A (110) slab of Eu3Al2As4 (C2/c) (terminated by Eu over As) was studied in r2SCAN+rVV10, where its work function equals 2.5 eV.

Within r2SCAN, a (110) slab of Ni19Ge12 (C2) (terminated by NiGe2 over Ni6Ge2) is found to have a work function of 4.9 eV.

Within r2SCAN, a (001) slab of TaW (Cmmm) (terminated by Ta over W) is found to have a work function of 4.8 eV.

Within r2SCAN, a (10-10) slab of niobium gallium carbide MAX phase (terminated by Nb2Ga over Nb2Ga) is found to have a work function of 4.0 eV.

Within r2SCAN, the (011) surface of Y3MgRuIr2Zn2 (Amm2) (ending in half a plane of Mg over Ir) is found to have a work function of 3.6 eV.

A (100) slab of orthorhombic perovskite calcium ruthenium trioxide (terminated by 2 O over Ca) was studied in r2SCAN, where its work function equals 4.5 eV.

A (001) slab of Ag3Sn (I4/mmm) (terminated by AgSn over 2 Ag) was studied in r2SCAN, where its work function equals 4.5 eV.

Within r2SCAN, a (111) slab of Eu2Rh5B4 (Fmmm) (terminated by half a layer of Rh over Eu) is found to have a work function of 3.2 eV.

Within r2SCAN, a (114) slab of Sr3Au4Si4 (Immm) (terminated by Si over Si and SrAu) is found to have a work function of 3.5 eV.

Within r2SCAN, a (10-11) slab of Ca2MnPt3 (R-3m) (terminated by Pt over Ca) is found to have a work function of 3.5 eV.

Within r2SCAN, the (111) surface of Ba2Ir3O9 (I23) (ending in BaO3 over 3 O) is found to have a work function of 4.2 eV.

A (10-10) slab of Ti6AlSi (P-6m2) (terminated by 2 Ti over TiAl) was studied in r2SCAN, where its work function equals 3.6 eV.

Within r2SCAN, a (100) slab of W2Ga5 (P4/mbm) (terminated by half a layer of Ga over W) is found to have a work function of 4.8 eV.

A (0001) slab of InSbS2 (R-3m) (terminated by S over In) was studied in r2SCAN+rVV10, where its work function equals 6.9 eV.

Within r2SCAN, a (001) slab of ScMnRh2 (P4/mmm) (terminated by ScMn over 2 Rh) is found to have a work function of 2.9 eV.

A (100) slab of Ti3Zn2O (P4132) (terminated by Ti over Zn) was studied in r2SCAN, where its work function equals 3.7 eV.

The (110) surface of Cu2ZnSnTe3Se (Cm) (ending in Te over Zn) was studied in r2SCAN+rVV10, where its work function equals 5.5 eV.

A (110) slab of Pd2PbBi (Cm) (terminated by Bi over Pd) was studied in r2SCAN, where its work function equals 4.3 eV.

A (201) slab of Nd2Ni2In (P4/mbm) (terminated by Ni over Nd) was studied in r2SCAN, where its work function equals 3.2 eV.

The (111) surface of LaRh3B (Pm-3m) (ending in LaRh3 over B) was studied in r2SCAN, where its work function equals 3.7 eV.

The (100) surface of W6Fe6C (Fd-3m) (ending in half a plane of Fe over 2 Fe and W) was studied in r2SCAN, where its work function equals 4.2 eV.

A (11-20) slab of YbMo6S8 (R-3) (terminated by half a layer of S over half a layer of S and Mo) was studied in r2SCAN, where its work function equals 5.2 eV.

A (100) slab of Y6Pt13Ga4 (Im-3m) (terminated by Y4Pt5 over 4 Pt) was studied in r2SCAN, where its work function equals 3.6 eV.

Within r2SCAN, the (10-10) surface of Zr (P63/mmc) (ending in half a plane of Zr over Zr) is found to have a work function of 3.6 eV. Experimentally, Zr (hcp, P63/mmc) has a work function of 4.1 eV (298.15 K).